Formula; Symmetry; Theory; Result
FePd6V; P4/mmm, no. 123; r2SCAN; "hyperbolic window width 0.00 eV; average interband ε₂ between 800 and 2500 nm 58"
IrPdSn4; P4/mmm, no. 123; r2SCAN; mean atomic volume 21.9 Å^3/atom
GeIr4Sb3Sr2; P-4m2, no. 115; r2SCAN; mean atomic volume 21.2 Å^3/atom
PdSr4; Pm-3m, no. 221; r2SCAN; mean atomic volume 45.5 Å^3/atom
Ho3(SeO3)4F; P63mc; r2SCAN; energy separation ΔE to the next valence band 0.11 eV
Br2Cl2CuK2; Fmmm, no. 69; r2SCAN+rVV10; VB1–VB2 splitting in the spin channel of the VBM 0.48 eV
Ta3TeI3Br4; P3m1; r2SCAN+rVV10; "me* in the ab plane 5.0 m_e; electron effective mass along the c axis 0.88 m_e"
K2AgIrBr6; R-3; r2SCAN+rVV10; theoretical Eg^dir (with SOC) 1.11 eV
Fe2HfNb; P4/mmm, no. 123; r2SCAN; "CIE 1976 lightness 80; a* coordinate in CIELAB color space 0.00; b* (CIELAB color) 2; metric chroma C*ab 2"
BCoNSc; P4/nmm, no. 129; r2SCAN; Weiss temperature 12 K
BaO16Ti8; C2/c, no. 15; r2SCAN+U; enthalpy of formation -3.32 eV per atom
C3Ti2Zr; P-3m1, no. 164; r2SCAN; "plasma frequency 3.61 eV; RMS Fermi velocity 6.41 ×10⁵ m/s; ρ0λ product 25.4 ×10⁻¹⁶ Ω m²; lowest Drude plasma frequency 3.56 eV; largest principal value of ωp 3.71 eV; best-axis ρλ 23.5 ×10⁻¹⁶ Ω m²"
Ag5YZn7; Imm2, no. 44; r2SCAN; "R at λ = 450 nm 55 %; R at λ = 550 nm 72 %; R at λ = 633 nm 80 %; R at λ = 650 nm 81 %"
C8H8CuF6N4Sb; P-1, no. 2; r2SCAN+rVV10; electron effective mass 34.00 m_e
Ga3Ir4TaY2; P-4m2, no. 115; r2SCAN; "distance between the nearest iridium and gallium atoms 2.48 angstrom; distance between the nearest tantalum and iridium atoms 2.56 angstrom; distance between the nearest yttrium and gallium atoms 3.11 angstrom"
Ba2O6RhSb; Fm-3m, no. 225; r2SCAN; mean atomic volume 13.4 Å^3/atom
Ag2GeSnSr; I4mm, no. 107; r2SCAN; "unscreened Drude plasma frequency ħω_p 5.30 eV; smallest principal value of unscreened ħω_p 4.80 eV; lowest plasmon excitation energy 12.04 eV; solar energy absorption of an opaque layer 46 %; visible transmittance T_vis at a film thickness of 10 nm 38 %; hyperbolic window width 0.00 eV"
ordered YSn0.5Si0.5; P2_1/m, no. 11; r2SCAN; "distance between the nearest tin and silicon atoms 2.78 angstrom; distance between the nearest yttrium and silicon atoms 2.97 angstrom"
RuTa5W4; P4/mmm, no. 123; r2SCAN; "N_5d(EF) of Ta in states/(eV·Ta atom) 0.30; N_5d(EF) of W in states/(eV·W atom) 0.50; N_4d(EF) of Ru in states/(eV·Ru atom) 0.33"
MgSi2Y; I4_1/amd, no. 141; r2SCAN; "λ_dip (reflectance) 440 nm; reflectance at the dip minimum 50 %"
Ba6I3Sb2Tl; C2/m, no. 12; r2SCAN+rVV10; "mean Bader atomic volume of barium 31.9 Å^3; mean Bader atomic volume of thallium 60.5 Å^3; mean Bader atomic volume of antimony 59.8 Å^3; mean Bader atomic volume of iodine 57.0 Å^3"
BO9Tb3W; P6_3, no. 173; r2SCAN; "elastic shear modulus 67.3 GPa; elastic modulus 174 GPa; Poisson's ratio ν 0.29; mass density 8.11 g/cm³; hydrostatic bulk modulus 141 GPa; universal anisotropy index (5G_V/GR + KV/KR − 6) 0.05"
As2SeY3; P-3m1, no. 164; r2SCAN; "N_4d(EF) of Y in states/(eV·Y atom) 0.39; N_4s(EF) of As in states/(eV·As atom) 0.002; N_4p(EF) of As in states/(eV·As atom) 0.060; N_4p(EF) of Se in states/(eV·Se atom) 0.049"
CdSb2; I4_122, no. 98; r2SCAN+rVV10; "EFG Vzz (Cd) 4.61 ×10²¹ V/m²; asymmetry parameter η of the Cd EFG tensor 0.23; EFG Vzz (Sb) -19.2 ×10²¹ V/m²; asymmetry parameter η of the Sb EFG tensor 0.86; modulus of the antimony nuclear quadrupole coupling e²Qq/h 253 MHz; highest-frequency Sb NQR line 68.4 MHz"
At6Cs2GdK; Fm-3m, no. 225; r2SCAN+SOC; orbital moment of Gd for a-axis magnetisation 0.059 Bohr magnetons
Ba2HfTe5Zn; Cmc2_1, no. 36; r2SCAN+rVV10; "Pugh's ratio B/G 1.85; longitudinal wave velocity 3.08 km/s; shear wave velocity 1.73 km/s; Debye sound velocity vD 1.92 km/s; Debye temperature (ΘD) 177 K; minimal lattice thermal conductivity (k_min) 0.35 W m⁻¹ K⁻¹"
Ag2RhSr6; P2_1/c, no. 14; r2SCAN; "distance between the nearest strontium and rhodium atoms 2.90 angstrom; distance between the nearest strontium and silver atoms 3.26 angstrom"
ordered NiGa0.5Al1.5; P-4m2, no. 115; r2SCAN; theoretical band gap 0.00 eV
C5H8NO3PS; P2_1/c, no. 14; HSE06; "theoretical min. direct gap 3.61 eV; theoretical E_gap with SO coupling 3.60 eV"
C6H6N9Na3O3; P-62c; r2SCAN+rVV10; "distance between the nearest oxygen and hydrogen atoms 0.97 angstrom; distance between the nearest carbon and nitrogen atoms 1.17 angstrom; distance between the nearest sodium and nitrogen atoms 2.39 angstrom"
Pt4CuAl3; I4/mmm; r2SCAN; mean atomic volume 14.0 Å^3/atom
CCoGaSc2; P4/mmm, no. 123; r2SCAN; theoretical band gap 0.00 eV